[DFT (PBEsol)] CsCl-type MnPd, substitutional Ag on the Pd site (Ag_Pd), on 1 of 16 sublattice sites (remark: doubtful: the result may have an error that comes from the set-up or the analysis): maximum atom-resolved spin moment = 3.858 Bohr magnetons
[HSE06 hybrid DFT] Hg₂Mo₂O₇ (P1̄), substitutional Ta on the Mo site (Ta_Mo) (site 1 of 2), on 1 of 8 sublattice sites: calculated width of the largest electronic gap close to E_F = 2.426 eV, calculated E_gap (HOMO-LUMO) = 0.000 eV
[DFT (PBEsol)] Ta₄N₅ (I4/m), substitutional Sb on the Ta site (Sb_Ta), on 1 of 16 sublattice sites: ΔE_sub = 6.42 eV
[EV93] PdNi2B (Cmcm), (001) surface, 10.0 Å film: WF = 3.56 eV
[LDA+U] RbAmCO₅ (P6₃/mmc), neutral vacant C site (Va_C), periodic cell with 48 atoms: net μ_spin per cell = 20 Bohr magnetons, maximum atom-resolved spin moment = 3.306 Bohr magnetons
[r2SCANh] In₃GaAl₃P₇ (Cm): calculated width of the largest electronic gap close to E_F = 1.945 eV, calculated E_gap (HOMO-LUMO) = 1.945 eV
[PET-OMAD-S (machine-learned potential)] Ti₅Ru₄Rh (P4/mmm): lowest ω_opt(Γ) (< 0 if imaginary) = 66.50 cm⁻¹
[HSE06 hybrid DFT] Ga₂Al₅P₄As₃ (R3m), substitutional Se on the P site (Se_P) (site 3 of 4), on 1 of 16 sublattice sites: ΔE_sub = 0.83 eV
[MS0] W₃B₂ (P4/mbm), neutral vacant B site (Va_B), periodic cell with 30 atoms: near-Fermi-level density of states (DOS, window half-width ≈ 0.4 eV) = 0.430 states/eV per atom
[DD-r2SCANH] MgHgSe₂ (C2/c): calculated bandgap energy = 2.33 eV
[LDA+U] Mg₂PbMnO₆ (R3), neutral vacant Mg site (Va_Mg) (site 2 of 2), periodic cell with 40 atoms: net μ_spin per cell = 10 Bohr magnetons, maximum atom-resolved spin moment = 2.936 Bohr magnetons
[MACE-MPA-0 (machine-learned potential)] Ca2AuZn2As3 (P63/mmc), P substituting for As (3-fold site), 1 in 18: ΔE_sub = -0.10 eV
[DFT (PBEsol)] CsC₂O₂ (C2/m), neutral Cs self-interstitial (Csᵢ), periodic cell with 40 atoms: net μ_spin per cell = 0.995 Bohr magnetons, maximum atom-resolved spin moment = 0.038 Bohr magnetons
[DFT (PBEsol)] ilmenite-type NaMnCl₃, substitutional Al on the Mn site (Al_Mn), on 1 of 6 sublattice sites: lattice constant a = 6.502 Å, c = 18.42 Å, average of the 6 shortest interatomic distances from the doping site = 2.371 Å, volumetric strain based on volume per atom = -0.984 %
[DFT (PBEsol)] B2 CoAl, substitutional Rh on the Co site (Rh_Co), on 1 of 16 sublattice sites: ΔE_sub = -0.74 eV
[HSE06 hybrid DFT] Sc₃TlB (R3̄m), substitutional Se on the B site (Se_B), on 1 of 7 sublattice sites: near-Fermi-level density of states (DOS, window half-width ≈ 0.4 eV) = 0.498 states/eV per atom